First-principles data

monoclinic ZrPtSn2S8 [C2/m] / DFT-PBEsol / mean atomic volume 22 Å3/atom
Ta3MoN2 [P3m1] / r²SCAN+SOC / N(E) within ~0.2 eV of E_F 0.498 states/eV per atom
triclinic C12H10AgN12 [P-1] / DFT (LDA) / N(E) within ~0.4 eV of E_F 0.080 states/eV per atom
cubic ZrAu3S4 [P-43m] / DFT-r2SCAN / volumetric mass density 6.398 g/cm3 / mean NN distance 2.480 angstrom / a-axis lattice constant 5.947 angstrom / mean Au-site bond distance (CN = 4) 2.535 angstrom
tetragonal Ta4Os [I4/m] / DFT-HSE06 / calculated band gap 0.0 eV
Nb3MoAl2B2 [P3m1] / DFT-PBEsol / lowest optical-branch frequency at the BZ center (negative for an imaginary mode) 84.64 cm^-1
tetragonal Hf5Mn4Cu [P4/mmm], +1.2% uniaxial strain along [110] / DFT-PBEsol / mean atomic volume 16 Å3/atom
monoclinic Sr5N2Se2 [C2/m], -1.5% biaxial strain in the (001) plane / DFT-r2SCAN / harmonic average of the effective mass of holes over crystal directions 1.736 m_e / strain energy E_s 3.998 meV/atom / average in-plane stress (tensile positive) -1.567 GPa
orthorhombic Lu3In5 [Cmmm] / DFT-HSE06 / mean atomic volume 25 Å3/atom
cubic ordered Cd0.25Hg0.75S [P-43m], +3% biaxial strain in the (110) plane, other dimensions held / MACE-MPA-0+D3(BJ) (machine-learned potential) / strain energy E_s 16.86 meV/atom / average in-plane stress (tensile positive) 3.249 GPa
monoclinic La2Mo2C3 [C2/m], +3% biaxial strain in the (100) plane / DFT-r2SCAN (remark: doubtful: the average over energy may be far from the value at the Fermi level itself, and can even change the other way) / N(E) within ~0.2 eV of E_F 0.414 states/eV per atom
monoclinic Au3AlSbP [P21/m] / PET-MAD-S 1.6 (machine-learned potential) / mean atomic volume 19 Å3/atom
PdSe [P63/mmc] / DFT-PBEsol / elastic modulus C13 108.2 GPa / elastic modulus C33 193.7 GPa / elastic modulus C44 16.82 GPa / Poisson's ratio (Hill) 0.451
triclinic Cd2Mn2SSe3 [P1], +2.4% uniaxial strain along [001] / LDA+U / highest spin magnetic moment among all atomic sites 4.301 μB
orthorhombic FeCoNi2 [Pmm2] / vdW-DF-C09 (remark: doubtful: it includes the strain energy of another functional's geometry) / enthalpy of formation -0.1 eV atom⁻¹
TiNi6Al [Pmm2] / DFT-PBEsol / volumetric mass density 7.950 g/cm3 / mean NN distance 2.470 angstrom / a-axis lattice constant 4.040 angstrom / lattice parameter b 5.054 angstrom / cell parameter along the c axis 4.368 angstrom / mean Ni-site bond distance (CN = 12) 2.506 angstrom